{"formula": "AgGe2Hf", "sg": "P4/nmm", "case": "Si_Ge (next to 4 Ge and 4 Hf), 1 out of 16", "xc": "r²SCAN", "substitution energy E_sub [eV]": 0.01}
{"formula": "Hf2Ge", "sg": "I4/mcm", "case": "Ti substituting for Hf, 1 in 16", "xc": "rev-vdW-DF2", "remark": "doubtful: it includes the strain energy of another functional's geometry", "substitution energy E_sub [eV]": 0.31}
{"formula": "D019 Ti3In", "sg": "P63/mmc", "case": "Cd substituting for In, 1 in 6", "xc": "MS-B86bl", "remark": "doubtful: it includes the strain energy of another functional's geometry", "substitution energy E_sub [eV]": 0.83}
{"formula": "TaSe3", "sg": "P21/m", "case": "Pd substituting for Ta (site 2 of 2), 1 in 8", "xc": "MACE-MPA-0 (machine-learned potential)", "remark": "doubtful: it includes the strain energy of another functional's geometry", "substitution energy E_sub [eV]": 2.67}
{"formula": "Pb3S4Sn", "sg": "P21/m", "case": "Li_Pb (site 2 of 3), 1 out of 12", "xc": "SG4", "remark": "doubtful", "substitution energy E_sub [eV]": -0.74}
{"formula": "Ag2Ba3Pd7", "sg": "C2/m", "case": "In_Ag, 1 out of 6", "xc": "r²SCAN", "substitution energy E_sub [eV]": -0.69}
{"formula": "MgO3V", "sg": "Cmcm", "case": "Sb_Mg, 1 out of 6", "xc": "r²SCAN", "substitution energy E_sub [eV]": 5.88}
{"formula": "La6SnP2Se3", "sg": "P-1", "case": "Cl substituting for Se (site 1 of 2), 1 in 9", "xc": "r²SCAN", "substitution energy E_sub [eV]": 0.53}
{"formula": "AuBa2F2Te2", "sg": "P-4m2", "case": "I_Te, 1 out of 8", "xc": "r2SCAN+SOC", "substitution energy E_sub [eV]": -1.24}
{"formula": "GeNi2Pt2Si", "sg": "P4mm", "case": "Pd_Ni, 1 out of 8", "xc": "MACE-MPA-0 (machine-learned potential)", "substitution energy E_sub [eV]": 0.15}
{"formula": "Al3Ge2NiY3", "sg": "P31m", "case": "Ga_Ge, 1 out of 6", "xc": "PET-OMat-S (machine-learned potential)", "substitution energy E_sub [eV]": 0.39}
{"formula": "chalcopyrite CuInS2", "case": "Ta_In, 1 out of 8", "xc": "r²SCAN", "substitution energy E_sub [eV]": 0.99}
{"formula": "HgZn3Se3Te", "sg": "P3m1", "case": "Br substituting for Te, 1 in 4", "xc": "MACE-MPA-0 (machine-learned potential)", "substitution energy E_sub [eV]": -1.00}
{"formula": "SeZn4Zr3", "sg": "I4/mcm", "case": "Fe_Zn, 1 out of 16", "xc": "HSE", "remark": "doubtful", "substitution energy E_sub [eV]": 0.58}
{"formula": "Al4Ge2La2Ni", "sg": "I4/mmm", "case": "Ca_La, 1 out of 8", "xc": "r²SCAN", "substitution energy E_sub [eV]": 0.43}
{"formula": "AlGeTa4", "sg": "I422", "case": "Bi_Ge, 1 out of 4", "xc": "PET-OMat-S (machine-learned potential)", "substitution energy E_sub [eV]": 3.44}
{"formula": "In2Ga2P3As", "sg": "Fmm2", "case": "Al substituting for Ga, 1 in 8", "xc": "r2SCAN+D3(BJ)-ATM", "substitution energy E_sub [eV]": -0.44}
{"formula": "Mg2Se3Te3Zn4", "sg": "Cm", "case": "I_Te (next to 4 Zn), 1 out of 9", "xc": "r²SCAN", "remark": "doubtful", "substitution energy E_sub [eV]": 1.37}
{"formula": "MgO4V2", "sg": "I41/amd", "case": "Zn_V, 1 out of 8", "xc": "GGA-PBEsol", "substitution energy E_sub [eV]": 1.76}
{"formula": "tetragonal HfO3Sr", "sg": "I4/mcm", "case": "Rb_Sr, 1 out of 8", "xc": "MACE-MPA-0 (machine-learned potential)", "substitution energy E_sub [eV]": 3.44}
{"formula": "N2OSi2", "sg": "Cmc21", "case": "H_O, 1 out of 12", "xc": "MS1", "remark": "doubtful: it includes the strain energy of another functional's geometry", "substitution energy E_sub [eV]": 6.76}
{"formula": "Al8Ir2Ti", "sg": "Immm", "case": "Au_Ir, 1 out of 6", "xc": "r2SCAN+SOC", "remark": "doubtful: it includes the strain energy of another functional's geometry", "substitution energy E_sub [eV]": 1.40}
{"formula": "Ge4NiPt3Ti4", "sg": "Amm2", "case": "Sb_Ge (next to 4 Pt), 1 out of 8", "xc": "PET-MAD-S 1.6 (machine-learned potential)", "substitution energy E_sub [eV]": 0.31}
{"formula": "alpha-O2Pb", "case": "Zn_Pb, 1 out of 8", "xc": "HSE", "remark": "doubtful: it includes the strain energy of another functional's geometry", "substitution energy E_sub [eV]": 3.08}